Calculated properties

## OH-terminated amorphous HfO2 (6.7 OH nm⁻²), surface Hf atom (bonded to 7 O, and to O of the adsorbate; 3.3 Å below the adsorbate-free surface's top heavy atom) beside reacted MeSO3H (split into CH3O3S (on Hf) and H (on O)), θ = 0.84 nm⁻²
r2SCAN ΔSCF on r2SCAN+rVV10 geometries results
remark: its lab check passed, but had no case like this; one small patch, and a learned potential made the glass; other products may be lower; less sure for a transition metal in a compound
Hf 4f7/2 core-level shift with respect to the substrate line: 0.41 eV
ΔBE_initial(Hf 4f7/2) vs. substrate peak: 0.36 eV
Hf 4f7/2 core-level shift from the substrate line (final-state part only): 0.05 eV